Computed values

ordered K2.5Na0.5P [P3m1, #156]
functional: r2SCAN+rVV10
mean atomic volume: 32.7 Å³ per atom

Cs1 Ni1 O3 [P63/mmc, #194]
functional: r2SCAN meta-GGA
density ρ: 4.77 g cm⁻³
cohesive energy: 3.79 eV/atom
electronic density of states at the Fermi level N(E_F): 0.646 per eV per atom